interface-adjacent In vacancy in the Al2O3/In0.5Ga0.5As(001) heterostructure with a cation-terminated In0.5Ga0.5As surface, 6.4 Å into the In0.5Ga0.5As from interface 2, the lower cation-terminated (001) face of In0.5Ga0.5As against Al2O3, at a site bonded to 4 As; hybrid DFT (HSE06) (remark: one site in one model; a metastable level; this method missed its lab check); thermodynamic charge-state transition energy (-1/-2) from the valence band top of In0.5Ga0.5As 0.36 eV; (-1/-2) charge transition level below the CBM of In0.5Ga0.5As 0.16 eV; -1/-2 CTL referenced to the VBM of amorphous Al2O3 2.25 eV; thermodynamic transition level (-1/-2), energy below the conduction band minimum of amorphous Al2O3 3.19 eV